alpha-Al2O3, Ca_Al–Si_Al complex, ground-state configuration in each charge state by DFT-HSE06 (remark: not checked against measurements) → defect relaxation volume in charge state +1 at EF = E_VBM 9.3 Å^3, trace of the relaxation volume tensor for q = +1, EF at the CBM 17.5 Å^3
alpha-quartz SiO2 (space group P3221), As on Si's site next to C on O's site, in its lowest form at each charge by DFT-r2SCAN (remark: not checked against measurements) → defect relaxation volume in charge state -1 at EF = E_VBM 34.3 Å^3, trace of the relaxation volume tensor for q = -1, EF at the CBM 19.4 Å^3, gradient of formation energy against tensile biaxial strain, (001) plane, charge -1, p-type limit (EF at VBM) -214 meV/%, minimum ∂E_form/∂ε over orientations, uniaxial tension along [100] with lateral relaxation, charge state -1, Fermi level at Ev -133 meV/%, max. dE_f/dε over orientations (uniaxial stress ∥ [100], tensile ε > 0, q = -1, EF = E_VBM) -22 meV/%
4H-CSi (space group #186), B_Si–N_C complex, ground-state configuration in each charge state by DD-r2SCAN (remark: not checked against measurements) → Ω_rel at q = 0 -7.0 Å^3, formation energy sensitivity to equibiaxial tensile strain in the (001) plane for the defect with charge 0, ∂E_form/∂ε 304 meV/%, strain derivative of the defect formation energy under uniaxial tension along [100], charge state 0 121 meV/%
monoclinic HfO2 (space group P21/c), In on Hf's site next to S on O's site, in its lowest form at each charge by DD-r2SCAN (remark: not checked against measurements) → defect relaxation volume in charge state -1 at EF = E_VBM 8.7 Å^3, trace of the relaxation volume tensor for q = -1, EF at the CBM 7.5 Å^3, gradient of formation energy against tensile biaxial strain, (001) plane, charge -1, p-type limit (EF at VBM) -315 meV/%, slope of defect formation energy vs. tensile strain, uniaxial stress along [100], charge -1, Fermi level at the valence band edge -76 meV/%
MgO (space group Fm-3m), Ga on Mg's site next to Ga on Mg's site, in its lowest form at each charge by DFT-HSE06 (remark: the pair may not be bound; not checked against measurements) → defect relaxation volume in charge state +2 at EF = E_VBM 0.3 Å^3, trace of the relaxation volume tensor for q = +2, EF at the CBM 21.0 Å^3, biaxial strain coefficient of the defect formation energy ((001) plane, tensile positive), lowest value over all orientations, charge state +2, Fermi energy at the valence-band edge -10 meV/%, biaxial strain coefficient of the defect formation energy ((001) plane, tensile positive), highest value over all orientations, charge state +2, Fermi energy at the valence-band edge -2 meV/%, minimum ∂E_form/∂ε over orientations, uniaxial tension along [110] with lateral relaxation, charge state +2, Fermi level at Ev -8 meV/%, max. dE_f/dε over orientations (uniaxial stress ∥ [110], tensile ε > 0, q = +2, EF = E_VBM) -1 meV/%
zinc-blende GaAs (space group F-43m), Cu on Ga's site next to Se on As's site, in its lowest form at each charge by DFT-r2SCAN → Ω_rel at q = 0 -3.4 Å^3, (dE_f/dε_∥)_min over orientations, (001) biaxial strain, tension positive, q = 0 -14 meV/%, maximum dE_f/dε over defect orientations for biaxial tensile strain in the (001) plane, charge state 0 33 meV/%, dE_f/dε for uniaxial stress ∥ [110] (ε > 0 in tension, q = 0, min. over orientations) -18 meV/%, strain sensitivity of the defect formation energy under [110] uniaxial tensile stress, signed maximum over orientations (q = 0) 36 meV/%
wurtzite GaN, Ca_Ga–V_N complex, ground-state configuration in each charge state by DD-r2SCAN (remark: not checked against measurements) → Ω_rel at q = 0 6.7 Å^3, formation energy sensitivity to equibiaxial tensile strain in the (001) plane for the defect with charge 0, ∂E_form/∂ε -173 meV/%, dE_f/dε for uniaxial stress ∥ [100] (ε > 0 in tension, q = 0, min. over orientations) -76 meV/%, strain sensitivity of the defect formation energy under [100] uniaxial tensile stress, signed maximum over orientations (q = 0) -24 meV/%
rutile O2Sn (space group #136), point defect Tc_Sn, ground-state configuration in each charge state by DFT-HSE06 (remark: not checked against measurements) → defect relaxation volume in charge state +1 at EF = E_VBM -5.0 Å^3, trace of the relaxation volume tensor for q = +1, EF at the CBM 3.8 Å^3
baddeleyite (O2Zr), Ta_Zr–Y_Zr complex, ground-state configuration in each charge state by DFT-r2SCAN (remark: not checked against measurements) → Ω_rel at q = 0 2.1 Å^3, formation energy sensitivity to equibiaxial tensile strain in the (001) plane for the defect with charge 0, ∂E_form/∂ε -28 meV/%, strain derivative of the defect formation energy under uniaxial tension along [100], charge state 0 -12 meV/%